DFT results

formula & case & functional & result \\
\hline
germanium (100)-(2×1) surface passivated with one SH and one H per dimer, SH groups in a line on one side of the dimer row & reaction S-H* + TiCl4 → S-TiCl3* + HCl (first ligand exchange), lateral cell area of 1.28 nm² & r2SCAN+rVV10 & zero-point correction to the activation barrier (from the adsorbed state) -0.08 eV; zero-point correction to the transition-state energy (relative to the separated reactants) -0.05 eV; zero-point correction to the adsorption energy before reaction 0.03 eV; zero-point correction to the reaction energy (from the separated reactants to the separated products) -0.05 eV \\
α-cristobalite SiO₂ cut along the (101) plane and hydroxylated to 4.9 Q³ Si–OH groups per nm² & etch step (*O)2Si(OH)2 + H2O(g) → (*O)Si(OH)3 + *OH (H2O breaking the Si-O back bond, with a neighbouring group of the surface as the proton's relay; once the site has reacted with 1 H2O), 1.63 nm² slab model & r2SCAN+rVV10 & zero-point correction to the activation barrier (from the adsorbed state) -0.09 eV; zero-point correction to the transition-state energy (relative to the separated reactants) 0.02 eV; zero-point correction to the adsorption energy before reaction 0.12 eV; zero-point correction to the reaction energy (from the separated reactants to the product) 0.06 eV \\